First-principles data

Q: What does HSE06 give for NaSmTe₂ in R3̄m?
A: The intrinsic a-axis thermopower at 900 K is -199 μV K⁻¹ and the Seebeck coefficient along c at zero doping and T = 900 K is -378 μV K⁻¹.

Q: What does r2SCAN + spin-orbit coupling give for hole carriers in CdAsP in I2₁2₁2₁ (remark: The undoped crystal's own electrons and holes change the coefficient by 10 μV/K or more up to 10¹⁸ per cm³ at 900 K, and the second set's often at heavier doping and lower temperature too. Those values hang on the gap, and on giving electrons and holes the same relaxation time. r2SCAN usually makes a gap too narrow. HSE06 gives these bands a gap of 1.16 eV)?
A: The absolute Seebeck coefficient S(T = 300 K) at doping level N = 1e+18 cm⁻³ is 525 μV K⁻¹, the absolute Seebeck coefficient S(T = 300 K) at doping level N = 1e+19 cm⁻³ is 329 μV K⁻¹, the absolute Seebeck coefficient S(T = 300 K) at doping level N = 1e+20 cm⁻³ is 147 μV K⁻¹ and the absolute Seebeck coefficient S(T = 300 K) at doping level N = 1e+21 cm⁻³ is 36 μV K⁻¹.

Task: estimate the r2SCAN + spin-orbit coupling result for electron carriers in Zn₂GaO₂N in Cmc2₁.
Answer: absolute Seebeck coefficient S(T = 900 K) at doping level N = 1e+18 cm⁻³ -428 μV K⁻¹, absolute Seebeck coefficient S(T = 900 K) at doping level N = 1e+19 cm⁻³ -237 μV K⁻¹ and absolute Seebeck coefficient S(T = 900 K) at doping level N = 1e+20 cm⁻³ -88 μV K⁻¹

Q: What does r2SCAN+rVV10 give for Ag₂CdSnS₄ in I4̄2m?
A: The root-mean-square displacement of Ag along one axis at 0 K is 0.060 Å, the root-mean-square displacement of Cd along one axis at 0 K is 0.049 Å, the root-mean-square displacement of Sn along one axis at 0 K is 0.041 Å and the root-mean-square displacement of S along one axis at 0 K is 0.056 Å.